DFT results

K2La2Si3CO12 (Pm) by DFT-PBEsol (remark: doubtful: the cell and its end members may not have kept one structure) -> enthalpy of mixing ΔH_mix from the Pmn21 end members KLaC2O6 and KLaSi2O6 6.330 meV per atom
K2La2SiC3O12 (Pm) by DFT-PBEsol (remark: doubtful: the cell and its end members may not have kept one structure) -> enthalpy of mixing ΔH_mix from the Pmn21 end members KLaC2O6 and KLaSi2O6 44.54 meV per atom